When the (110) surface of Sc4RuAg3 (space group P4/mmm) (6.9 Å film) is calculated with PET-MAD-S 1.6 (machine-learned potential), the surface formation energy is 1.45 J m-2.
We ran optB88-vdW on a 2D slab of NbPtS2Se2 (space group Pm) (5 layers) and found that its density of electronic states g(E) within roughly 0.2 eV on either side of the Fermi level is 0.537 states/eV per atom.